Crystal  Space group  Case  Theory  Result
Zn2Ti5C3  R-3m, #166  -  r²SCAN  absorption cross section per unit volume of a small sphere in water from 400 to 700 nm 14 μm²/μm³; absorption cross section per unit volume of a small sphere in water from 700 to 1350 nm 7.8 μm²/μm³
SnPt3Y  I4mm, #107  recoil-free γ-ray resonance absorption by tin-119  r²SCAN  isomeric shift of Sn referred to CaSnO3 or SnO2 1.61 mm/s; quadrupole splitting (QS) at the Sn site 1.35 mm/s; tin electric field gradient (Vzz) -16.2 ×10²¹ V/m²; EFG asymmetry parameter η at the Sn site 0.00
Ga2RhRuY  I-4m2, #119  -  r²SCAN  electron occupation of the 4s subshell per gallium atom 1.1; centroid of the occupied Ga 4s PDOS (EF = 0) -6.99 eV; electron occupation of the 4p subshell per gallium atom 2.2; centroid of the occupied Ga 4p PDOS (EF = 0) -2.91 eV
C19H13Br2N3O2  C2/c, #15  -  r2SCAN+rVV10  average net Bader charge per C atom 0.25 e; average net Bader charge per H atom 0.15 e; average net Bader charge per O atom -1.23 e; average net Bader charge per N atom -1.33 e; average net Bader charge per Br atom -0.11 e